Computed values

Gd2O3 in C2/m, no. 12 was studied in derived from displacements and Berry phases for the dielectric response (r2SCAN), where its mean frequency of the polar vibrations equals 123 cm⁻¹.